DFT results

We ran WC on CdYAuGa (space group F-43m) and found that its enthalpy of formation is -0.59 eV per atom.